| crystal | case | method | remark | Bader charge of the attacked C [e] | Bader charge of the double bond's other C [e] | Bader charge of the molecule's F [e] | Bader charge of the transferred H [e] |
|---|---|---|---|---|---|---|---|
| hydrogenated a-C containing 36 atom % H (C96H54 supercell) | reaction C=C + HF → C(F)-CH of one molecule with one C=C bond, at one 1.34 Å bond picked as typical, with the attacked C bonded to 3 C, and the double bond's other C to 1 H and 2 C at angles of 118° and 118° to the bond, in the product | r2SCAN+rVV10 | the glass is a bond-switching model | 0.48 | 0.06 | -0.67 | 0.00 |